First-principles data

Formula	Case	Theory	Remark	Anharmonic vibrational frequency in the Morse approximation [cm^-1]
hydroxylated α-cristobalite SiO₂(101) (single silanols, 4.9 OH/nm²)	band of the O-H stretch of weakly hydrogen-bonded OH bonded to Si (the higher in wavenumber of 2 such; 2 modes per cell) at the reacting site before the step O-H* + Ru(EtCp)(dmpd) → O-Ru(dmpd)* + EtCpH (dmpd = 2,4-dimethylpentadienyl), 1.6 nm² supercell	r2SCAN+rVV10	such values missed their lab check in r2SCAN+rVV10; rough for a hydrogen-bonded group	3582
β-Si3N4(10-10) with 4.5 NH2 and 4.5 NH per nm²	band of the free N-H stretch of hydrogen-bonded NH2 bonded to Hf and Si (one mode per cell) at the reacting site after the step N-H* + HfCl4 → N-HfCl3* + HCl, 1.3 nm² cell	r2SCAN+rVV10	such values missed their lab check in r2SCAN+rVV10; the product may have lower forms; rough for a hydrogen-bonded group	3315
SH/H-terminated Ge(100)-(2×1) (one of each per dimer, all SH on the same side of the dimer row)	band of the S-H stretch of weakly hydrogen-bonded SH bonded to Ge (one mode per cell) at the reacting site before the step S-H* + HfCl4 → S-HfCl3* + HCl, 1.3 nm² supercell	r2SCAN+rVV10	rough for a hydrogen-bonded group	2451